Calculated properties

ZrN (space group Fm-3m), iridium diffusion by exchange with a vacancy, on N's site, paired with a vacancy of N, rich limits set by the pure elements or spontaneous vacancies, ignoring other compounds; DFT (r2SCAN) (remark: this method missed its lab check; diffusion in real samples may be far faster); diffusion activation energy at the equilibrium vacancy concentration under Zr-rich conditions 3.35 eV; diffusion activation energy at the equilibrium vacancy concentration under N-rich conditions 5.57 eV
unsupported 6-cation-layer (010) slab cleaved from ferroelectric o-HfO2 (Pca21), polar axis c, 2×1 cell, bare, doped with 1 Ti for Hf per 53 Å² cell, dopants in the second cation layer at the face with the higher vacuum level before doping; r²SCAN+rVV10 (remark: not checked against measurements); site-averaged titanium effective coordination number 5.7; mean distance from Ti to its bonded neighbours 1.954 Å; mean Ti Bader charge 2.34 e; average change in host bond vectors far from the dopant sites 0.01 Å
cubic SrTiO3, Ir_Sr; DD-RSH-CAM (remark: spin-orbit coupling matters here, and is left out; less sure for a partly filled d or f shell; an unsure finite-size correction); transition level (2+/5+) above Ev 1.29 eV; transition level (2+/5+) below Ec 2.98 eV
4H-SiC (space group P63mc), Al on Si's site next to interstitial H, on the quasi-cubic site of Si, net spin 1 μB at charge -1 and 0 μB at charge -2; DFT (r2SCAN) (remark: one charge is never the lowest (negative U); the pair isn't bound at some charges; such energies were too low in their lab check); Eem^vert (e⁻ capture, initial q = -1) 0.66 eV; vertical absorption energy for exciting an electron from the defect at charge -2 to the conduction band 1.95 eV; vertical emission energy for recombination of a valence band hole with the defect in charge state -2 0.65 eV; vertical optical ionization energy, hole to the valence band, initial charge state -1 1.95 eV
Ti(OiPr)4 adsorbed on hydroxylated rutile SnO2(110), with 4.7 terminal OH and 4.7 bridging OH per nm², coverage 0.58 per nm², reacted: TiC12H29O4 (with H from the surface, on O); r²SCAN+rVV10 (remark: not checked against measurements; depends on the slab's thickness; other products may be lower); ΔE_ads, reactive, from the gas phase (exothermic < 0) -1.78 eV
Se-Ga-Ga-Te-Te-Ga-Ga-Se (bottom to top) Ga2SeTe bilayer of GaSe-type layers in AbbA BccB stacking, sites lettered from the bottom, anions in capitals; DFT (LDA) (remark: not checked against measurements); interlayer spacing d (between the facing atomic planes) 3.339 Å; electrostatic potential of the top vacuum region relative to the bottom one -42.0 mV; rigid-layer shear (C) mode frequency 14.3 cm^-1; interlayer breathing mode frequency in the rigid-layer approximation 23.7 cm^-1; interlayer electrostatic potential difference (top minus bottom, averaged over each layer's atoms) -44.6 mV
indium gallium oxide (amorphous, 1 In per 5 Ga), Ga atom (bonded to 5 O; 3.24 Å from the defect) at interstitial H (charge -1; as H on metal; nearest metals Ga at 1.7 Å, Ga at 1.8 Å, Ga at 2.7 Å, Ga at 3.2 Å and Ga at 3.2 Å); LAK on r²SCAN geometries (remark: such values missed their lab check; a learned potential made the glass; usually not the lowest form at this charge); ⁷¹Ga C_Q 18.3 MHz
reaction of neutral HF with SiF3-CH2Cl in water that breaks the Si-C bond (cluster model of an as-made or post-plasma low-k film), 3 further explicit waters, etchant at 1 mol/L, associative path; DLPNO-CCSD(T)/CBS//B3LYP-D4 plus ωB97M-V/SMD solvation (remark: this method missed its lab check); ΔG of the reactant complex vs. separated reactants (25 °C) 31.4 kJ/mol; Gibbs energy of the first transition state relative to the separated reactants (Si-F forms, Si-O forms and H transfer, 25 °C) 64.8 kJ/mol; ΔG of the adduct intermediate with respect to the separate reactants at 25 °C 35.8 kJ/mol; G_rel(TS2) at 25 °C (Si–C bond rupture and H transfer, separated reactants = 0) 139.9 kJ/mol; ΔG(separated reactants → product complex) at 25 °C -87.0 kJ/mol
corundum (Al2O3), Ga_Al–N_O complex, charge +2, spin 1/2, about C1 symmetry, nucleus: O with 4 Al at 1.84 to 2.01 Å, 2.41 Å from the atom with the most spin; hybrid DFT (HSE06); site-projected net spin of p character (PAW sphere) 0.066 electrons
β-Si3N4(0001) with 6.0 NH2 and 6.0 NH per nm², band of the rock of CH3 bonded to Si (the lower in wavenumber of 2 such; one mode per cell) at the reacting site after the step N-H* + SiMe3(NMe2) → N-SiMe2(NMe2)* + CH4, 1.5 nm² cell; r²SCAN+rVV10 (remark: such values missed their lab check in r2SCAN+rVV10; the product may have lower forms); harmonic vibrational wavenumber ν̃ 749 cm^-1; harmonic wavenumber ν̃ of the deuterated analogue (D instead of H) 575 cm^-1
bare Pt(111), ordered monolayer of the alcohol C4H10O (R-OH → RO* + ½ H2, R = butyl); BEEF-vdW on rev-vdW-DF2 geometries (remark: this kind of calculation missed its lab check); surface coverage that minimizes the energy per molecule (out of 3.75, 4.28 and 5) 3.75 molecules/nm²
Al3Sc (space group Pm-3m), antimony atoms randomly occupying aluminum lattice sites, 2.9 per 100 lattice sites, or 4% of the Al sites; r²SCAN on PBEsol geometries; estimated relative weight of Sc states in the Fermi-level PDOS 66 %; estimated relative weight of Al states in the Fermi-level PDOS 31 %; estimated relative weight of Sb states in the Fermi-level PDOS 3 %
C on Si's site near the interface of nitrided SiO2 on the polar faces of 4H-SiC, 1.1 Å into the 4H-SiC from interface 2, the C face, (000-1), of 4H-SiC against nitrided SiO2, at a site bonded to 2 C + 2 N; TASK (remark: one site in one model; includes a wider rearrangement of the stack; the same calculation in HSE06 missed its lab check); 0/-1 trap level above the valence band edge of 4H-SiC 1.36 eV
HfZrO4 (space group Pc), W_Hf–V_Zr complex, polar orthorhombic phase, Hf and Zr in alternate (001) planes, charge -3, spin 1/2, about C1 symmetry, nucleus: O with 1 W at 2.06 Å, 1 Hf at 2.07 Å and 1 Zr at 2.16 Å, 2.06 Å from the atom with the most spin; r²SCAN on HSE06 geometries; nuclear quadrupole coupling constant of ¹⁷O 2.66 MHz; atomic spin population (Voronoi partitioning) 0.045 electrons
Ga_Si near the interface of the SiO2-capped polar faces of Al0.25Ga0.75N, 2.0 Å into the amorphous SiO2 from interface 2, the N face, (000-1), of Al0.25Ga0.75N against SiO2, at a site bonded to 1 N + 3 O; DFT (r2SCAN) (remark: one site in one model; the same calculation in HSE06 missed its lab check); (0/-1) charge transition level above the VBM of Al0.25Ga0.75N 0.68 eV
ZnTe (F-43m) with Ga on 3.12% of the Zn sites (5.6×10²⁰ cm⁻³), periodic array of neutral dopants, at the undoped r2SCAN+rVV10 lattice, no spin-orbit coupling; LAK on r²SCAN geometries (remark: not checked against measurements); computed average majority-spin in-gap impurity band energy relative to the VBM 1.61 eV; computed E_min − E_VBM for the majority-spin impurity band in the gap 1.31 eV; computed height of the majority-spin in-gap dopant band top above the VB edge 1.69 eV; occupancy of the majority-spin in-gap impurity band 100 %; Ga character of the majority-spin in-gap impurity band 30 %; weight of the majority-spin in-gap impurity band on the neighbors of Ga 50 %
adsorbate-free Si(111) 2×2 reconstruction with adatoms and rest atoms, etch step Br2(g) → 2 Br (each on 1 Si), with the surface's Si-Si and Si-Si and Si-Si parted, and Si-Si formed (Br2 breaking its Br-Br bond), 1.54 nm² cell; r²SCAN+rVV10 (remark: not checked against measurements; no saddle was found); activation barrier from the start of the path 0.00 eV
o-Hf0.5Zr0.5O2(100) on a-SiO2, O atom (bonded to 2 Hf at 2.06 to 2.36 Å and 2 Zr at 2.14 to 2.28 Å; 2.4 Å from the defect's centre; 5.4 Å into the orthorhombic Hf0.5Zr0.5O2 from the interface) at an O vacancy (charge +1; spin moment 1 μB; 4.5 Å into the orthorhombic Hf0.5Zr0.5O2 from the interface) in a stack; r²SCAN ΔSCF on HSE06 geometries (remark: atoms' shifts narrowly missed their lab check; one small model of the interface; the alloy is an ordered stand-in; the mean of any spin-split line); O 1s binding energy shift with respect to the same atom without the defect 0.23 eV
ligand-exchange intermediate for Ir(CH3)F5(g) + Al(CH3)3(g) → Ir(CH3)2F4(g) + Al(CH3)2F(g), quartet, whose only reacting bonds are the old Ir-F and the new Al-F; ωB97X-D3(BJ); r_Al–F (bond formed during the reaction) 1.78 Å; Mayer bond order (MBO) of the Al–F bond created during the reaction 0.70
W2C (space group P-31m), Rh in solid solution, rich limits set by the pure elements or spontaneous vacancies, ignoring other compounds; optB86b-vdW on r²SCAN geometries (remark: not checked against measurements); equilibrium activation energy for diffusion by the interstitial mechanism, relative to its most stable site (W-rich limit) 4.65 eV; equilibrium activation energy for diffusion by the interstitial mechanism, relative to its most stable site (C-rich limit) 4.73 eV
zircon (ZrSiO4), La_Zr–P_Si complex, in its lowest form at each charge; HSEsol (remark: not checked against measurements); donor level (0/1+) above Ev 0.21 eV; shift per unit pressure of the (+1/0) defect level measured from the valence band edge, ET − EV -5 meV/GPa; linear pressure coefficient of E_CBM − ε(+1/0) 30 meV/GPa
Si dangling bond with N_2O back-bonds and its Si swapped for Al, in the interface region of Si4O5N2 on a Si(001) substrate, 4.1 Å into the amorphous Si4O5N2 from interface 1; DFT (r2SCAN) (remark: one site in one model; not checked against measurements); passivation reaction energy (negative if exothermic) exchanging atoms with fcc Al and Si (Fermi level at mid-gap of Si) -1.45 eV
low quartz (SiO2), B_Si–Na_i complex, charge -1, spin 1/2, about C1 symmetry, nucleus: O with 2 Si at 1.60 to 1.72 Å and 1 Na at 2.16 Å, 1.72 Å from the atom with the most spin; PBEsol on HSE06 geometries (remark: this charge is never the stable one); ¹⁷O isotropic hyperfine coupling constant -24.0 MHz; anisotropic ¹⁷O hyperfine coupling constant b (A∥ = a + 2b) -1.14 MHz; nuclear quadrupole coupling constant of ¹⁷O -5.40 MHz; atomic spin population (Voronoi partitioning) 0.013 electrons
unsupported (101) nanosheet comprising 6 cationic layers of t-Hf0.5Zr0.5O2 (P42/nmc), indexed on a 3.6 × 3.6 × 5.2 Å cell, Hf and Zr in alternate planes, bare, doped with 1 Mg for Hf and 1 O vacancy per 45 Å² cell, dopants in the second cation layer; r²SCAN+rVV10 (remark: not checked against measurements; the doped film is only metastable); site-averaged magnesium effective coordination number 6.1; mean distance from Mg to its bonded neighbours 2.160 Å; mean Mg Bader charge 1.72 e; minimum distance between Mg and the oxygen vacancy 4.18 Å; average change in host bond vectors far from the dopant sites 0.01 Å